Simulation summary

monoclinic Ag₂NpO₂(PO₄)₂ in C2/m, no. 12 by r2SCAN shifted to the HSE06 gap => refractive index extrapolated to infinite wavelength 1.97, high-frequency dielectric constant 3.88, refractive index at 589 nm 2.08, long-wavelength birefringence 0.253, birefringence (λ = 589 nm) 0.304, direct optical absorption onset E_onset at 1 μm⁻¹ 2.41 eV
monoclinic CsAuF₃ (cesium gold fluoride) in C2/m, no. 12 by r2SCAN shifted to the HSE06 gap => refractive index extrapolated to infinite wavelength 1.95, high-frequency dielectric constant 3.81, refractive index at 589 nm 3.11, long-wavelength birefringence 0.506, birefringence (λ = 589 nm) 2.433, direct optical absorption onset E_onset at 1 μm⁻¹ 2.09 eV
orthorhombic RbBF₄ in Cmcm, no. 63 by r2SCAN shifted to the HSE06 gap => refractive index extrapolated to infinite wavelength 1.31, high-frequency dielectric constant 1.71, refractive index at 589 nm 1.31, long-wavelength birefringence 0.005, birefringence (λ = 589 nm) 0.005, Abbe number Vd 140 [lab value: RbBF4 (Pnma): refractive index = 1.333 (at 589 nm)]
D-type Er₂S₃ by r2SCAN shifted to the HSE06 gap => refractive index extrapolated to infinite wavelength 2.44, high-frequency dielectric constant 5.97, refractive index at 589 nm 2.58, long-wavelength birefringence 0.031, birefringence (λ = 589 nm) 0.046, direct optical absorption onset E_onset at 1 μm⁻¹ 3.08 eV